First-principles data

## cyclo[CCCHCHCH]* → CHCHCHCC* on Si-terminated CoSi$_{2}$(111)
harmonic transition-state theory on optB88-vdW//rev-vdW-DF2 results
remark: the same calculation in rev-vdW-DF2 missed its lab check on barriers
log10 of the forward rate constant in s⁻¹ at 200 °C: -2.2
log10 of the forward rate constant in s⁻¹ at 300 °C: 0.5
log10 of the forward rate constant in s⁻¹ at 400 °C: 2.4
base-10 logarithm of the reverse reaction rate constant in s⁻¹ at 300 °C: 5.6

## Ag substituting for one Ru atom 2.3 Å beneath the stepped Ru(10$\bar{1}$5) surface
RPBE on rescaled rev-vdW-DF2 geometries results
remark: the same calculation in rev-vdW-DF2 missed its lab check on pure metals
substitution energy of Ag for Ru relative to bulk Ag and bulk Ru: 1.92 eV
energy of segregation from the corresponding site 3.9 Å deep to this site (negative if favorable): 0.18 eV

## amorphous phase of In-Ga-Zn-O with 1:1:2 cation stoichiometry, Zn atom (bonded to 3 O at 1.89 to 1.95 Å), undefected host, quenched structure no. 4
HSE06 on r2SCAN geometries results
remark: such values missed their lab check; a learned potential made the glass
⁶⁷Zn NQCC (C_Q): 50.8 MHz

## the reaction MoO(OH)Cl2* → MoO2Cl2* + H* on Mo(110)
harmonic transition-state theory on optB88-vdW//rev-vdW-DF2 results
remark: the same calculation in rev-vdW-DF2 missed its lab check on barriers
log10 of the forward rate constant in s⁻¹ at 200 °C: 8.6
log10 of the forward rate constant in s⁻¹ at 300 °C: 9.4
log10 of the forward rate constant in s⁻¹ at 400 °C: 10.0
log10 of the backward rate constant in site⁻¹ s⁻¹ at 300 °C and unit coverages: -0.3

## SiClF$_{3}$* on tetragonal MoSi$_{2}$(110) (Mo/Si termination)
detailed balance with unit sticking on optB88-vdW//rev-vdW-DF2 results
remark: the same calculation in rev-vdW-DF2 missed its lab check on binding energies
log10 k$_{des}$ (s⁻¹) at 200 °C: 10.9
log10 k$_{des}$ (s⁻¹) at 300 °C: 11.7
log10 k$_{des}$ (s⁻¹) at 400 °C: 12.2

## bare RuAl(110), surface Ru atom (bonded to 6 Al and 4 Ru, and to Cl of the adsorbate; 0.1 Å above the adsorbate-free surface's top heavy atom; one of 2 alike) beside intact adsorbed SiMe2Cl2, coverage 1.00 per nm²
r2SCAN ΔSCF on r2SCAN+rVV10 geometries results
remark: its lab check passed, but had no case like this; its calibration, in a metal, may not carry over; at best metastable, as a reacted form is lower
ruthenium 3d5/2 electron binding energy below the Fermi level after calibration against a single experimental peak: 278.66 eV

## surface reaction B2_ads → 2 B_ads at the Al/Ni-terminated (110) surface of NiAl
rev-vdW-DF2 results
remark: this method missed its lab check; the surface itself rearranges; the saddle has no imaginary mode on a rigid slab
activation energy (E$_{a}$) relative to the adsorbed reactant state: 1.02 eV

## MoOBr$_{2}$* → MoBr$_{2}$* + O* on the Si-terminated Mo$_{3}$Si(110) surface
harmonic transition-state theory on optB88-vdW//rev-vdW-DF2 results
remark: the same calculation in rev-vdW-DF2 missed its lab check on barriers
log10 of the forward rate constant in s⁻¹ at 200 °C: 6.5
log10 of the forward rate constant in s⁻¹ at 300 °C: 7.6
log10 of the forward rate constant in s⁻¹ at 400 °C: 8.3
log10 of the backward rate constant in site⁻¹ s⁻¹ at 300 °C and unit coverages: 8.6